Q: What does r2SCAN+rVV10 give for monoclinic NaSn2IBr4 (C2/m)?
A: The volume is 30.3 Å³/atom.